Calculated properties

According to r²SCAN, MgNi3Ag2 in P-3m1, No. 164 (at the lattice parameters of MgPd3Ag2) has a ⟨dNN⟩ of 2.728 Å and a mean distance between the Ni site and its first-shell neighbors of 2.890 Å.

According to r²SCAN, cubic perovskite CsHgF3 in Pm-3m, No. 221 (-3.6% biaxial (111) strain at constant perpendicular cell length) has a ⟨dNN⟩ of 2.422 Å, a minimum first-shell distance around Cs of 3.134 Å and a longest Cs–X distance (X = first-shell neighbor) of 3.212 Å.

According to r²SCAN, Ti3Co2Cu in P4/mmm, No. 123 (+3% biaxial (001) strain at constant perpendicular cell length) (remark: doubtful) has a ⟨dNN⟩ of 2.650 Å, a minimum first-shell distance around Co of 2.636 Å and a longest Co–X distance (X = first-shell neighbor) of 2.668 Å.

According to r²SCAN, TiMoCN in R-3m, No. 166 (at the lattice parameters of TiNbCN) has a ⟨dNN⟩ of 2.178 Å and an average nearest-neighbor distance at the 6-coordinate Mo site of 2.198 Å.

At the r²SCAN level, Pd7Zn in Fm-3m (on the lattice of Au7Zn) shows a ⟨dNN⟩ of 2.894 Å and an average nearest-neighbor distance at the 12-coordinate Pd site of 2.894 Å.

At the GGA-PBEsol level, Ca3Pd2 in Immm (on the lattice of Ca3Ag2) shows a ⟨dNN⟩ of 2.985 Å and an average nearest-neighbor distance at the 9-coordinate Pd site of 3.162 Å.

According to r²SCAN, ZrTe in Pnma (on the lattice of TiTe) has a ⟨dNN⟩ of 2.762 Å and an average nearest-neighbor distance at the 8-coordinate Zr site of 2.917 Å.

According to r²SCAN, RbGaH4 in F-43m, No. 216 (at the lattice parameters of CsGaH4) has a ⟨dNN⟩ of 1.871 Å and an average nearest-neighbor distance at the 12-coordinate Rb site of 3.295 Å.

At the r²SCAN level, wurtzite ZnTe in P63mc (+1.2% shear strain between [11-20] and [0001]) shows a ⟨dNN⟩ of 2.644 Å, a minimum first-shell distance around Zn of 2.644 Å and a longest Zn–X distance (X = first-shell neighbor) of 2.651 Å.

According to r²SCAN, KLi2PS4 in I-42m, No. 121 (at the lattice parameters of KLi2AsS4) has a ⟨dNN⟩ of 2.330 Å and an average nearest-neighbor distance at the 4-coordinate P site of 2.058 Å.

At the GGA-PBEsol level, Sn2GePb5 in Pm, No. 6 (+4.5% biaxial (001) strain at constant perpendicular cell length) shows a ⟨dNN⟩ of 2.880 Å, a minimum first-shell distance around Sn of 2.868 Å and a longest Sn–X distance (X = first-shell neighbor) of 3.064 Å.

According to r²SCAN, ScGaAlN3 in I4mm, No. 107 (uniaxial [001] strain of +1.6%, laterally clamped) has a ⟨dNN⟩ of 2.047 Å, a minimum first-shell distance around Ga of 2.009 Å and a longest Ga–X distance (X = first-shell neighbor) of 2.296 Å.

At the r²SCAN level, MgHgS2 in Pmmn, No. 59 (at the lattice parameters of MgCdS2) shows a ⟨dNN⟩ of 2.601 Å and an average nearest-neighbor distance at the 6-coordinate Hg site of 2.729 Å.

At the r²SCAN level, LaInSi2 in P-3m1, No. 164 (-4.5% biaxial (11-20) strain at constant perpendicular cell length) shows a ⟨dNN⟩ of 2.623 Å, a minimum first-shell distance around Si of 2.383 Å and a longest Si–X distance (X = first-shell neighbor) of 3.076 Å.

According to r²SCAN, TaN in Pm-3m (on the lattice of WN) has a ⟨dNN⟩ of 2.054 Å and an average nearest-neighbor distance at the 4-coordinate Ta site of 2.054 Å.

At the GGA-PBEsol level, Au2TiAl in Fm-3m, No. 225 (at the lattice parameters of Zr2TiAl) shows a ⟨dNN⟩ of 2.922 Å and an average nearest-neighbor distance at the 8-coordinate Au site of 2.922 Å.

According to r²SCAN, eta-Mn3N2 (uniaxial [001] strain of -2.4%, laterally clamped) has a ⟨dNN⟩ of 1.958 Å, a minimum first-shell distance around N of 1.899 Å and a longest N–X distance (X = first-shell neighbor) of 2.095 Å.

According to rev-vdW-DF2, As2SSe2 in R-3m (-2.25% biaxial strain in the (0001) plane, other dimensions held) has a ⟨dNN⟩ of 2.622 Å, a minimum first-shell distance around Se of 2.605 Å and a longest Se–X distance (X = first-shell neighbor) of 2.605 Å.

According to r²SCAN, VMoAs2 in P-3m1 (on the lattice of VMoP2) has a ⟨dNN⟩ of 2.399 Å and an average nearest-neighbor distance at the 6-coordinate As site of 2.422 Å.

According to r²SCAN, LuTi2Ga4 in I4/mmm, No. 139 (uniaxial [001] strain of +3.6%, laterally clamped) has a ⟨dNN⟩ of 2.694 Å, a minimum first-shell distance around Ga of 2.609 Å and a longest Ga–X distance (X = first-shell neighbor) of 2.993 Å.

At the HSE level, ScGaN2 in P4mm, No. 99 (at the lattice parameters of ScAlN2) shows a ⟨dNN⟩ of 2.071 Å and an average nearest-neighbor distance at the 6-coordinate Ga site of 2.132 Å.

According to HSE, wurtzite CdTe in P63mc (+4.5% shear strain between [11-20] and [1-100]) has a ⟨dNN⟩ of 2.832 Å, a minimum first-shell distance around Cd of 2.832 Å and a longest Cd–X distance (X = first-shell neighbor) of 2.853 Å.

According to HSE, Mg3HgTe4 in P-43m, No. 215 (uniaxial [001] strain of +3%, laterally clamped) has a ⟨dNN⟩ of 2.831 Å, a minimum first-shell distance around Te of 2.825 Å and a longest Te–X distance (X = first-shell neighbor) of 2.873 Å.

At the r²SCAN level, Y2Ru2Zn in Immm, No. 71 (strained +3.6% in shear between [010] and [100]) shows a ⟨dNN⟩ of 2.674 Å, a minimum first-shell distance around Zn of 2.612 Å and a longest Zn–X distance (X = first-shell neighbor) of 2.660 Å.